Within PET-OMAD-S (machine-learned potential), Ga6As in R-3m, No. 166 is found to have a lowest q = 0 optical phonon frequency ν_opt (minus sign if imaginary) of 51.35 1/cm.